compound	space group	case	theory	surface energy [J/m2]
Ca3NAs	Pnma	(001) surface, 6.6 Å film	DFT (PBEsol)	0.83
LaCuOS	P4/nmm	(100) surface, 7.9 Å film	SevenNet-l3i5 (machine-learned potential)	0.65
γ-TiCu	P4/nmm	(001) surface, 17.8 Å film	DFT (PBE)	2.52
intermetallic Ti₂Sn(112̄0) surface	P6₃/mmc, #194	9.4 Å film	DFT (PBEsol)	1.54